We ran MACE-MPA-0 (machine-learned potential) on orthorhombic CNTaV in Pmm2 (+1.5% uniaxial strain parallel to [100]) and found that its V/N is 10.2 Å^3/atom.
When L12 Co3Nb is calculated with PBE, the V/N is 12.0 Å^3/atom.
We ran PBE on Cs2NaAuCl6 in I4/mmm (+2.4% biaxial strain in the (110) plane) and found that its V/N is 34.0 Å^3/atom.
When hexagonal Br6CsMg2Rb in P-6m2 is calculated with LDA, the V/N is 29.7 Å^3/atom.